| Compound | Case | Theory | Remark | Segregation energy from a substitutional site in bulk Mo (negative if bound) [eV] |
|---|---|---|---|---|
| As impurity at the Σ9 (114)[11̄0] symmetric tilt grain boundary in body-centered cubic Mo | substitutional at the most open Mo site, one solute per 0.84 nm² | DFT-r2SCAN | this method missed its lab check | -0.39 |